Simulation summary

gas-phase oxidative addition Rh(EtCp)(CO) + HI → RhH(EtCp)I(CO)
functional: ωB97X-D3(BJ)
Hirshfeld charge on the Rh in the first reactant: 0.21 e
I-H distance (reacting bond in the second reactant): 1.61 Å
I-H Mayer bond order (reacting bond in the second reactant): 0.99
Hirshfeld charge on the I in the second reactant: -0.06 e